Within r²SCAN, the (0001) facet of LaMg2 (P63/mmc) (top layer a half layer of Mg, then La) is found to have a tensile surface stress averaged over directions of 0.3 N/m.

The (1-10) facet of MoSb2O6 (P-1) (top layer O, then MoSb2, O and 2 O) was studied in r²SCAN, where its tensile surface stress averaged over directions equals -0.4 N/m.

Within r2SCAN+rVV10, the (100) surface of Ba4Si3Br2 (P21/c) (ending in Br over Br and Ba) is found to have a tensile surface stress averaged over directions of 0.1 N/m.

The (010) facet of epsilon-Au3In (top layer a half layer of Au, then AuIn) was studied in r²SCAN, where its tensile surface stress averaged over directions equals 1.0 N/m.

The (101) facet of Fe3Co (Immm) (top layer a half layer of Fe, then Fe and Co) was studied in r²SCAN, where its tensile surface stress averaged over directions equals 2.5 N/m.

The (100) facet of LaSe2 (P4/nmm) (top layer LaSe2, then LaSe2) was studied in r2SCAN+rVV10, where its tensile surface stress averaged over directions equals 0.4 N/m.

The (100) surface of Ca2NiZn (P21/m) (ending in Zn over Ca) was studied in r²SCAN, where its tensile surface stress averaged over directions equals 0.6 N/m.

The (010) facet of Co3Si4 (C2/m) (top layer Co3Si4, then Co3Si4) was studied in r²SCAN, where its tensile surface stress averaged over directions equals 1.8 N/m.